{"formula": "SrCo₃O₄", "sg": "Cmmm", "xc": "HSE", "magnetic moment per atom [μB/atom]": 0.6}
{"formula": "Ti₄MoCu₃", "sg": "P4/mmm", "case": "under uniaxial strain of -2.4% in the [100] direction", "xc": "LDA", "magnetic moment per atom [μB/atom]": 0.2}
{"formula": "RbIn₂TiCl₆", "sg": "R3", "xc": "BLYP", "magnetic moment per atom [μB/atom]": 0.1}
{"formula": "SrCaCo8Sn4", "sg": "I422", "xc": "TPSS", "magnetic moment per atom [μB/atom]": 0.8}